First-principles data

[r2SCAN] non-crystalline In-Zn oxide of metal composition In:Zn = 5:1, In atom (bonded to 6 O; 2.57 Å from the defect) at interstitial H (charge +1; as a hydroxyl; nearest metals Zn at 2.3 Å, Zn at 2.3 Å, In at 2.5 Å, In at 2.6 Å and In at 2.7 Å) (remark: such values missed their lab check, which had only other elements; a learned potential made the glass): quadrupole coupling C_Q of ¹¹⁵In = -235 MHz, field-gradient asymmetry η = 0.77
[r2SCAN] non-crystalline In-Ga oxide of metal composition In:Ga = 3:1, In atom (bonded to 6 O; 3.84 Å from the defect) at interstitial H (charge +1; as a hydroxyl; nearest metals Ga at 2.5 Å, In at 2.6 Å, In at 2.9 Å, In at 3.0 Å and In at 3.1 Å) (remark: such values missed their lab check, which had only other elements; a learned potential made the glass): quadrupole coupling C_Q of ¹¹⁵In = 230 MHz, field-gradient asymmetry η = 0.15
[LAK on r2SCAN geometries] In2O3 in the amorphous state, In atom (bonded to 5 O; 3.96 Å from the defect) at an O vacancy holding one H (charge -1; as H on metal; the missing O was bonded to 4 In; nearest metals In at 1.9 Å, In at 2.2 Å, In at 2.4 Å, In at 2.4 Å and In at 3.4 Å) (remark: such values missed their lab check, which had only other elements; a learned potential made the glass; it may ionize in a larger cell; metals trap two of the electrons, and in HSE06 such forms are almost never as stable as charge +1; includes a lasting rearrangement of the glass): quadrupole coupling C_Q of ¹¹⁵In = -252 MHz
[r2SCAN] amorphous 3:2:1 indium-gallium-zinc oxide, In atom (neighbours O at 2.05, 2.10, 2.15, 2.17, 2.18 and 2.47 Å; nearest metal Ga at 3.20 Å; 3.32 Å from the defect) at interstitial H (charge +1; as a hydroxyl; nearest metals Ga at 2.4 Å, In at 2.6 Å, Ga at 2.7 Å, Ga at 2.7 Å and In at 3.2 Å) (remark: such values missed their lab check, which had only other elements; a learned potential made the glass): quadrupole coupling C_Q of ¹¹⁵In = 237 MHz, field-gradient asymmetry η = 0.19
[LAK on r2SCAN geometries] non-crystalline In-Ga oxide of metal composition In:Ga = 2:1, In atom (bonded to 6 O at 2.08 to 2.41 Å), defect-free, quenched sample 3 (remark: such values missed their lab check, which had only other elements; a learned potential made the glass): quadrupole coupling C_Q of ¹¹⁵In = 310 MHz
[LAK on r2SCAN geometries] non-crystalline In-Zn oxide of metal composition In:Zn = 2:1, In atom (bonded to 5 O at 2.11 to 2.30 Å), defect-free, quenched sample 3 (remark: such values missed their lab check, which had only other elements; a learned potential made the glass): quadrupole coupling C_Q of ¹¹⁵In = -66 MHz
[r2SCAN] amorphous 2:1:1 indium-gallium-zinc oxide, In atom (bonded to 6 O; 3.72 Å from the defect) at interstitial H (charge -1; as H on metal; nearest metals In at 1.8 Å, In at 2.7 Å, Zn at 2.8 Å, Zn at 2.9 Å and Zn at 3.5 Å) (remark: such values missed their lab check, which had only other elements; a learned potential made the glass; usually not the lowest form at this charge): quadrupole coupling C_Q of ¹¹⁵In = 111 MHz, field-gradient asymmetry η = 0.86
[r2SCAN] amorphous 4:1:1 indium-gallium-zinc oxide, In atom (bonded to 5 O; 3.73 Å from the defect) at an O vacancy (charge +2; the missing O was bonded to 4 In; nearest metals In at 2.0 Å, In at 2.3 Å, In at 2.5 Å, In at 2.6 Å and In at 3.1 Å) (remark: such values missed their lab check, which had only other elements; a learned potential made the glass; includes a lasting rearrangement of the glass): quadrupole coupling C_Q of ¹¹⁵In = -78 MHz, field-gradient asymmetry η = 0.21
[HSE06 on r2SCAN geometries] amorphous 2:3:1 indium-gallium-zinc oxide, In atom (bonded to 5 O; 3.95 Å from the defect) at an O vacancy holding one H (charge +1; as H on metal; the missing O was bonded to 2 In and 1 Ga; nearest metals Ga at 1.9 Å, In at 1.9 Å, In at 2.5 Å, Ga at 2.9 Å and Zn at 3.0 Å) (remark: such values missed their lab check, which had only other elements; a learned potential made the glass): quadrupole coupling C_Q of ¹¹⁵In = 352 MHz
[HSE06 on r2SCAN geometries] amorphous 3:1:1 indium-gallium-zinc oxide, In atom (bonded to 4 O and 1 H; to 5 O without the defect; 1.77 Å from the defect) at an O vacancy holding one H (charge -1; as H on metal; the missing O was bonded to 2 In and 2 Zn; nearest metals Zn at 1.7 Å, In at 1.9 Å, Zn at 2.2 Å, In at 2.4 Å and Zn at 3.3 Å) (remark: such values missed their lab check, which had only other elements; a learned potential made the glass; it may ionize in a larger cell; metals trap two of the electrons, and in HSE06 such forms are almost never as stable as charge +1): quadrupole coupling C_Q of ¹¹⁵In = 226 MHz
[LAK on r2SCAN geometries] amorphous 10:1:1 indium-gallium-zinc oxide, In atom (bonded to 5 O; to 6 O without the defect; 2.69 Å from the defect) at an O vacancy (charge 0; the missing O was bonded to 4 In; nearest metals In at 1.8 Å, In at 2.0 Å, In at 2.4 Å, In at 2.7 Å and In at 3.9 Å) (remark: such values missed their lab check, which had only other elements; a learned potential made the glass): quadrupole coupling C_Q of ¹¹⁵In = 218 MHz